DFT results

ZnInGaO<sub>4</sub> (space group R3m, No. 160), interstitial Li atom (Li<sub>i</sub>), chemical potentials referenced to the elemental phases
functional: rev-vdW-DF2 with HSE06 band edges
remark: a lower state may be missing; not checked against measurements
formation energy for E<sub>F</sub> in the middle of the band gap: -2.10 eV
q minimizing the formation energy E<sub>f</sub>(q) at E<sub>F</sub> = E<sub>g</sub>/2 above the VBM: 1 e